Computed values

Compound & Space group & Functional & V/N [Å3/atom] \\
\hline
SrBiBS4 & P2_1/m & r2SCAN & 22 \\
Sc2FeCo5B2 & P4/mbm & r2SCAN & 11 \\
CeLuCu2O2S2 & P4mm & r2SCAN & 15 \\
Bi3PSe3 & P2_1/m & r2SCAN+rVV10 & 29 \\
Hf3O3N2 & Cm & r2SCAN & 14 \\
KTlHg2F8 & P2/m & r2SCAN & 15 \\
Hf3Ru3GeAs2 & P-62m & r2SCAN & 16 \\
Ho2Te3 & Fddd & r2SCAN+rVV10 & 34 \\
V3Mn2Al2 & R-3m & r2SCAN & 14 \\
C12H14CdCl4N2 & P21/c & r2SCAN+rVV10 & 11 \\
KLiPuBr5 & C2/c & r2SCAN+rVV10 & 34 \\
BiGa2CrO6 & C2/c & r2SCAN+U & 12 \\
MgPd5Al & P4/mmm & r2SCAN & 16 \\
BaFe2Nb2(PO4)6 & P21/c & r2SCAN+U & 14 \\
YTi2Pt9 & P4/mmm & r2SCAN & 16 \\
NaCeOsH6 & F-43m & r2SCAN & 11 \\
Y3RhIr2 & Cmmm & r2SCAN & 20 \\
Y4SiSbSe2 & P2/m & r2SCAN+rVV10 & 26 \\
VNi5Pd2 & Pbam & r2SCAN & 12 \\
CsNa2Hg2F7 & I4/mmm & r2SCAN & 17 \\
Au2InGe & Pmmn & r2SCAN & 21 \\
Y2NiFeO6 & P2_1/c & r2SCAN+U & 11 \\
HfTaV2Ge2 & P4mm & r2SCAN & 16 \\
ScHfAu6 & C2/m & r2SCAN & 18 \\
Rh2ZnSi & Fm-3m & r2SCAN & 13 \\
Y4MgIn2 & R-3m & r2SCAN & 29 \\
KPuIrO6 & Imma & r2SCAN+U & 16 \\
CaZn2GaAl & Imm2 & r2SCAN & 19 \\
Ni9AlSb2 & P4/mmm & r2SCAN & 12 \\
MoRh2 & Cmcm & r2SCAN & 14 \\
Pd5Pt2Cu4 & C2/m & r2SCAN & 14 \\
Hf4Rh5In & P4/mmm & r2SCAN & 17 \\